formula, symmetry, system, theory, remark, result
Hf2SiN4, I-42d, (001) in-plane biaxial strain of -2.4%, DFT-PBE, -, strain normal to the (001) plane 1.958 %
SnSi6Ge7, R3, (0001) in-plane biaxial strain of +1.6%, PET-OMat-S (machine-learned potential), -, volume 23.5 Å³ per atom
SnZrTe4, P-3m1, -, DFT (LDA), -, density of states within about 0.2 eV of the Fermi level 0.368 states/eV per atom
hcp Au, -, initial structure: hcp, PBE+D3(BJ)+SOC, doubtful: it includes the strain energy of another functional's geometry, energy relative to the fcc structure 3.26 meV/atom